Computed values

Crystal & Space group & Functional & Result \\
\hline
Ta₄W₅ & C2/m & PET-OMat-S (machine-learned potential) & Hill shear modulus 85.49 GPa; modulus of elasticity (Hill average) 229.5 GPa; Poisson's ratio (Voigt–Reuss–Hill average) 0.343; vL (polycrystal) 4.473 km s⁻¹; speed of sound (shear waves, polycrystal) 2.189 km s⁻¹; θD from elastic constants 284.7 K \\
In₃Ga₄P₆As & R3m & PET-OMAD-S (machine-learned potential) & Hill shear modulus 34.83 GPa; modulus of elasticity (Hill average) 89.51 GPa; stiffness matrix element C11 121.6 GPa; stiffness matrix element C12 45.51 GPa; stiffness matrix element C13 38.52 GPa; stiffness matrix element C33 136.6 GPa \\